Simulation summary

Crystal & Symmetry & Theory & Remark & Result \\
\hline
In$_{2}$CTe & I-42d & r²SCAN & - & maximum directional lattice thermal conductivity at room temperature from the Boltzmann transport equation with r2SCAN 7.54 W/mK \\
Li$_{3}$Bi$_{2}$(BO$_{3}$)$_{3}$ & P2$_{1}$/c & r2SCANh & - & electronic dielectric constant 3.69; lowest zone-center optical phonon frequency -9 cm-1; frequency of the highest optical mode at the Γ point (LO–TO splitting included) 1432 cm-1 \\
AgZnGaS$_{3}$ & Cm & r²SCAN & without LO-TO splitting & top zone-centre optical mode 386 cm-1 \\
Nd$_{2}$Zn$_{2}$Ga$_{3}$ & Cmcm & anisotropic Eliashberg theory in r2SCAN & - & anisotropic Eliashberg T$_{c}$ (r2SCAN) 0.1 K \\
Y2Au & Pnma & r²SCAN & - & ω$_{p}$,mid/ω$_{p}$,max (principal values) 0.96; solar absorption efficiency of a flat surface 48 %; quasi-static Q$_{LSPR}$ (−ε$_{1}$/ε$_{2}$) at 1550 nm 0.00; reflectivity at 1550 nm 56 %; absolute reflectance anisotropy between polarizations at 1550 nm 8 points \\
KInTe$_{2}$ & I4/mcm & r2SCAN's bands fitted to HSE06's (with spin-orbit coupling) & - & HSE06+SOC band gap of the bands used 1.57 eV \\
Hf$_{2}$Se & P6$_{3}$/mmc & Eliashberg theory (on r2SCAN's linear response, with PBEsol's spin-orbit correction) & - & linear specific heat coefficient γ$_{el}$ (r2SCAN, incl. any SOC correction) 3.13 mJ/(mol K²); r2SCAN superconducting critical temperature from the anisotropic Eliashberg equations with any spin–orbit coupling (SOC) correction applied 0.0 K; r2SCAN electron-phonon coupling constant λ including any spin-orbit correction 0.24; r2SCAN superconducting transition temperature from isotropic Eliashberg theory including any spin-orbit correction 0.0 K; λ × mean-squared phonon energy 47.1 meV²; ω$_{log}$ (r2SCAN, with any SOC correction) 12.2 meV \\
Ta4BTe8 & Pbam & r2SCAN+rVV10 & - & density 8.53 g/cc; energy relative to competing phases -23 meV/atom; E$_{coh}$ per atom 5.07 eV per atom; DOS at E$_{F}$ 0.25 per eV per atom \\